Calculated properties

When Li3Cr2TiO6 (P-1) is calculated with r²SCAN, the ⟨μ_spin(Cr)⟩ including induced moments is 2.84 μB and the ⟨μ_spin(Ti)⟩ including induced moments is 0.79 μB.

We ran r²SCAN on Al₃MnZr₂ (P6₃/mmc, no. 194) and found that its ⟨μ_spin(Mn)⟩ including induced moments is 3.24 μB.

We ran r²SCAN on NiNd₂BaO₅ (Immm, no. 71) and found that its ⟨μ_spin(Ni)⟩ including induced moments is 1.91 μB.

We ran r2SCAN+U on V₂NiO₆ (C2/c, no. 15) and found that its ⟨μ_spin(Ni)⟩ including induced moments is 2 μB.